According to RPBE//r²SCAN+rVV10, the reaction Ru(cymene)(chd) → Ru(cymene)* + chd* (Ru(cymene)(chd) = (1,3-cyclohexadiene)(p-cymene)ruthenium) on clean Ru(0001) surface (surface cell area 1.01 nm²) (remark: not checked against measurements) has a reaction energy from the separated reactants to the adsorbed products, with the surface annealed of -0.34 eV.
At the PBE0-D3(BJ) on r²SCAN+rVV10 geometries level, the reaction Si-Si + H2O → Si-OH + H-Si of one molecule with one Si-Si bond in hydrogenated silicon-rich silicon nitride (SRN, a-SiN:H, H atomic fraction 13%) represented by Si52N56H16 (one typical bond, r = 2.58 Å, attacked Si with CN_N = 3 and CN_Si = 1, leaving Si with CN_N = 3 and CN_Si = 1, leaving-atom angles to the bond 100°/117°/123°) (remark: the same calculation in r2SCAN+rVV10 missed its lab check on reaction energies; the glass is a bond-switching model; other bonds change too) shows a ΔE_r with respect to the isolated gas molecule and the empty glass host (exothermic if < 0) of 0.22 eV.
According to optB88-vdW//rev-vdW-DF2, HCN* -> CH* + N* on γ-TiAl(110) with Al termination (remark: not checked against measurements) has a reaction energy relative to isolated adsorbed species, without coadsorbate interactions of -1.29 eV.
According to rev-vdW-DF2, the reaction cyclo[CH(SiI3)CHCHCHCH]* → cyclo[CH(SiI2)CHCHCHCH]* + I* on Si-terminated hexagonal MoSi2(10-11) (remark: not checked against measurements; the surface itself rearranges) has a reaction energy relative to isolated adsorbed species, without coadsorbate interactions of -1.13 eV.
According to rev-vdW-DF2, Ti(NH)F2* dissociation to Ti(NH)F* + F* on the TiN(100) surface exposing both N and Ti (remark: this method puts whole depositions too far uphill) has a reaction energy relative to isolated adsorbed species, without coadsorbate interactions of 0.88 eV.
At the r²SCAN+rVV10 level, the reaction C5H13O2Si* + H2 → C5H14O2Si + H* at a full inhibitor layer of trimethoxy(propyl)silane (bound by Si(nPr)(OMe)3 + H* → SiC5H13O2* + CH4O; 2.5 per nm²) on a-HfO2 (6.7 OH/nm²) (surface cell area 1.19 nm²) (remark: this method missed its lab check on layers' densities and losses; one patch of a glass that a learned potential made; the reference surface relaxed to a lower form) shows a reaction energy to the adsorbed products, relative to the separated reactants of 1.69 eV, a ΔE, separated reactants → separated products of 2.33 eV and a product desorption energy of 0.65 eV.
At the HSE06-D3(BJ)//r²SCAN+rVV10 level, the reaction TiI4 → TiI3* + I* (opening one of the surface's Si-Si bonds) on H-terminated Si(100)-(2×1), one H per surface dimer atom (surface cell area 1.18 nm²) (remark: not checked against measurements) shows a reaction energy to the adsorbed products, relative to the separated reactants of -0.04 eV.
According to HSE06-D3(BJ)//r²SCAN+rVV10, the reaction [C2F3O2]* + Ru(tmm)(CO)3 → [C2F3O2]Ru(tmm)(CO)2* + CO (Ru(tmm)(CO)3 = tricarbonyl(trimethylenemethane)ruthenium) at a full inhibitor layer of CF3COOH (bound by CF3COOH + NH2* → C2O2F3* + NH3; 3.4 per nm²) on a-Si3N4 with an areal density of 4.3 per nm² for NH2 and 4.3 per nm² for NH (surface cell area 1.16 nm²) (remark: not checked against measurements; its edge-sharing tetrahedra may be unusually reactive; one patch of a glass that a learned potential made; the slab has a lower form) has a reaction energy to the adsorbed products, relative to the separated reactants of 1.22 eV and a ΔE, separated reactants → separated products of 1.37 eV.
At the rev-vdW-DF2 level, the reaction Ni(tmeda)Cl* → Ni(tmeda)* + Cl* on Si-terminated NiSi2(111) (tmeda: tetramethylethylenediamine) (remark: this method puts whole depositions too far uphill) shows a reaction energy relative to isolated adsorbed species, without coadsorbate interactions of -0.47 eV.
At the r²SCAN+rVV10//rev-vdW-DF2 level, SiClI2* dissociation to SiI2* + Cl* on the CoSi(100) surface exposing both Co and Si (remark: not checked against measurements; the slab's lower magnetic state isn't used) shows a reaction energy relative to isolated adsorbed species, without coadsorbate interactions of -0.29 eV.
At the RPBE//rev-vdW-DF2 level, the elementary step CHCO* + * → CH* + CO* on Ir(111) (remark: not checked against measurements) shows a reaction energy relative to isolated adsorbed species, without coadsorbate interactions of -1.37 eV.
At the r²SCAN+rVV10//rev-vdW-DF2 level, acetylacetone dissociation (Hacac* → acac* + H*) on Rh(211) (Hacac: acetylacetone (enol), acac: acetylacetonate) (remark: not checked against measurements; the slab's lower magnetic state isn't used) shows a reaction energy relative to isolated adsorbed species, without coadsorbate interactions of -0.34 eV.